Computed values

Within r²SCAN, the strontium palladium aluminum phosphide Sr2Pd6AlP [R-3m] is found to have a Sr 4d PDOS at E_F (states/eV/Sr atom) of 0.048, a Pd 4d PDOS at E_F (states/eV/Pd atom) of 0.063, an Al 3p PDOS at E_F (states/eV/Al atom) of 0.031 and a P 3p PDOS at E_F (states/eV/P atom) of 0.092.
MgCl2·H2O [Pnma] was studied in GW (G₀W₀@r2SCAN), where its calculated VBM–CBM gap equals 9.03 eV.
Sr2GaSnP [P21/m] was studied in r2SCAN+rVV10, where its volume per atom equals 30.2 Å³ per atom.
Within r²SCAN, SrRh2Sn intermetallic [P63/mmc] is found to have a dip position in the reflection spectrum of 520 nm and a reflectance at the dip minimum of 41 %.